formula; system; functional; remark; 298 K enthalpy referenced to the isolated reactants [kJ/mol]
an intermediate of the gas-phase ligand exchange CuI + AlH(CH3)2 → CuH + Al(CH3)2I; singlet, with both the old and the new bonds; PW6B95-D3(BJ)//ωB97X-D3(BJ); not checked against measurements; -163.8
reactant complex of the gas-phase insertion TaH3Cp2 + GeH2 → TaH2(GeH3)Cp2; singlet state; PBE0-D3(BJ)//ωB97X-D3(BJ); not checked against measurements; -105.4
the reactant complex of the gas-phase ligand exchange TiH3Br + AlH3 → TiH4 + AlH2Br; singlet; PBE0-D3(BJ)//ωB97X-D3(BJ); not checked against measurements; -195.6
product complex of the gas-phase protolysis MgCp2 + HCl → MgCpCl + CpH; singlet state; PW6B95-D3(BJ)//ωB97X-D3(BJ); not checked against measurements; -77.4
reactant complex of the gas-phase reaction Ru(C2H5)Cp(CO)2 + Si(NH2)(OSiH3)3 → Ru(NHSi(OSiH3)3)Cp(CO)2 + C2H6; "singlet; second reactant: a molecular model of an amino group on oxide; surface modeled: silicon oxynitride"; PBE0-D3(BJ)//ωB97X-D3(BJ); not checked against measurements; -30.2
an intermediate of the gas-phase ligand exchange Sc(Me-amd)Cp2 + AlCl3 → ScCp2Cl + Al(Me-amd)Cl2; "singlet, with both the old and the new bonds; Me-amd: N,N'-dimethylacetamidinate"; PBE0-D3(BJ)//ωB97X-D3(BJ); not checked against measurements; -179.2
product complex of the vapor-phase ligand redistribution Si(CH₃)₂(OCH₃)₂ + Al(CH₃)₃ → Si(CH₃)₃(OCH₃) + Al(CH₃O)(CH₃)₂; singlet state; PW6B95-D3(BJ)//ωB97X-D3(BJ); not checked against measurements; -116.1
reactant complex of the protolysis reaction Mo(N(CH₃)₂)4 + HCOOH → Mo(N(CH₃)₂)3(HCOO) + HN(CH₃)₂ in the gas phase; singlet state; PW6B95-D3(BJ)//ωB97X-D3(BJ); not checked against measurements; -35.5